First-principles data

| Compound | Symmetry | System | experiment | Theory | Remark | Result |
|---|---|---|---|---|---|---|
| zinc-blende boron nitride | - | - | band gap = 6.4 eV (zincblende, 300 K, indirect) | HSE03 | - | calculated band gap 5.5 eV |
| HfZr₂N₃(001) slab | I4/mmm | 20.6 Å slab | - | GGA-PBEsol | - | density of states within about 0.2 eV of the Fermi level 0.342 states/eV per atom |
| B1 lanthanum monoselenide(110) slab | - | 8.5 Å slab | - | GGA-PBE | - | work function 2.5 eV |
| SiC | P3m1 | (11-20) surface, 6.2 Å film | SiC (hexagonal, P63mc): work function = 4.4 eV (300 K) | GGA-PBE | doubtful | work function 4.8 eV |